## Cu2P (Fm-3m)
PET-OMat-S (machine-learned potential) results
G_H: 50.61 GPa
polycrystalline Young's modulus (Hill): 132.4 GPa
C11: 169.8 GPa
C12: 87.74 GPa
C44: 58.24 GPa
Hill-averaged Poisson ratio: 0.308

## AlB2-type TiB2 (P6/mmm)
HSEsol results
DOS within ~0.2 eV of E_F: 0.096 states/eV per atom

## Sc2Ge (P63/mmc)
hybrid DFT (HSE06) results
bulk modulus: 86 GPa

## CdZn4SSe4 (R3m)
GAM results
harmonic mean of the directional hole effective masses: 0.358 mₑ

## Sn2TiSiO6 (R3)
hybrid DFT (HSE06) results
calculated band gap: 2.33 eV

## NbZrTa2Ge2 (I4mm)
PET-MAD-S 1.6 (machine-learned potential) results
bulk modulus: 149 GPa

## MgRh2Ga (Fm-3m)
DFT (r2SCAN) results
density: 8.973 g/cm³
mean nearest-neighbour distance: 2.622 Å
unit-cell parameter a: 6.055 Å
average Ga-site bond length (8 nearest neighbors): 2.622 Å

## LiBeN (P21/c)
DFT (PBEsol) results
remark: without LO-TO splitting
maximum zone-center phonon frequency (no LO-TO splitting): 1022 cm-1